DFT results

Calculations on Zr₃NbAl₂C₂ (P3m1) with PBEsol yield a lowest optical phonon frequency at Γ (imaginary shown as negative) of 72.98 cm-1, a basal-plane ρ_e-ph at 300 K of 29.88 uOhm cm, a c-axis ρ_e-ph at 300 K of 57.52 uOhm cm, an electron-phonon coupling strength λ of 0.349 and a conduction-electron mean free path at 300 K of 7.117 nm. Calculations on NaBi₂TaO₆ (R3) with HSE06 yield a calculated minimum direct energy gap of 4.375 eV. Calculations on BiInSb2Te6 (Cm) with r2SCAN+rVV10 yield a calculated minimum direct energy gap of 0.735 eV. Calculations on In₄Al₄PAs₇ (R3m) with r2SCAN yield a unit-cell parameter a of 4.146 angstrom, a unit-cell parameter c of 81.38 angstrom, a ρ_calc of 4.616 g/cm³ and a ⟨d_NN⟩ of 2.492 angstrom. With LDA, we obtain for MgPb₂SnSe₄ (C2/m) (remark: doubtful: it includes the strain energy of another functional's geometry) a ΔE_f of -0.65 eV/atom. With PBEsol, we obtain for hexagonal perovskite BaNiO₃ (+3% biaxial strain in the (0001) plane, other dimensions held) a calculated minimum direct energy gap of 1.231 eV. With PBEsol, we obtain for Ge₃Sn₃S₄Se₂ (P3m1) a lowest optical phonon frequency at Γ (imaginary shown as negative) of -57.10 cm-1. Calculations on VRuRhPt (Pmmm) with PET-OMat-S (machine-learned potential) yield a bulk modulus B_0 of 255 GPa.